First-principles data

phonons at Γ and the response to a field (r2SCAN+rVV10) predicts that PbBi2S4 in Pnma has a static dielectric constant used in AMSET of 97.9 and a polar phonon effective energy ħω_eff of 27 meV. phonons at Γ and the response to a field (r2SCAN+rVV10) gives wurtzite magnesium telluride a static dielectric constant used in AMSET of 7.2 and a polar phonon effective energy ħω_eff of 36 meV. phonons at Γ and the response to a field (r2SCAN+rVV10) gives HgCd4Ga2Se8 in I-4m2 (temperature: 600, bands: hse06, carriers: electrons, doping: 19) a static dielectric constant used in AMSET of 11.6 and a polar phonon effective energy ħω_eff of 18 meV. phonons at Γ and the response to a field (r2SCAN) predicts that YWB4 in Pbam has a static dielectric constant used in AMSET of 35.0 and a polar phonon effective energy ħω_eff of 28 meV. phonons at Γ and the response to a field (r2SCAN) predicts that Cd5SeS4 in R3m has a static dielectric constant used in AMSET of 9.3 and a polar phonon effective energy ħω_eff of 34 meV. phonons at Γ and the response to a field (r2SCAN+rVV10) predicts that Tl2HfTe3 in P2_1/m (temperature: 600, carriers: electrons, doping: 19) has a static dielectric constant used in AMSET of 28.1 and a polar phonon effective energy ħω_eff of 14 meV. phonons at Γ and the response to a field (r2SCAN) gives KCuS in Pnma a static dielectric constant used in AMSET of 5.9 and a polar phonon effective energy ħω_eff of 18 meV. phonons at Γ and the response to a field (r2SCAN+rVV10) gives La3Au3Sb4 in I-43d (temperature: 900, carriers: holes, doping: 19) a static dielectric constant used in AMSET of 27.9 and a polar phonon effective energy ħω_eff of 14 meV. phonons at Γ and the response to a field (r2SCAN+rVV10) predicts that Mg4Te3S in Pmm2 has a static dielectric constant used in AMSET of 7.2 and a polar phonon effective energy ħω_eff of 39 meV. phonons at Γ and the response to a field (r2SCAN+rVV10) gives nadorite (PbSbO2Cl) a static dielectric constant used in AMSET of 24.4 and a polar phonon effective energy ħω_eff of 36 meV. phonons at Γ and the response to a field (r2SCAN+rVV10) gives Cd4ZnSe5 in I-4 (temperature: 900, bands: hse06, carriers: electrons, doping: 19) a static dielectric constant used in AMSET of 9.8 and a polar phonon effective energy ħω_eff of 26 meV. phonons at Γ and the response to a field (r2SCAN) predicts that SnGe2O6 in C2/c has a static dielectric constant used in AMSET of 7.9 and a polar phonon effective energy ħω_eff of 60 meV.